DFT results

Calculations on GaAlO3 in R32 with DFT-PBE yield a lowest zone-centre optic mode frequency (negative when imaginary) of 178.8 cm^-1.
Calculations on Au5Ag2 in R-3m with PET-OMAD-S (machine-learned potential) (remark: without LO-TO splitting) yield a highest optical phonon frequency at Γ of 161 cm^-1.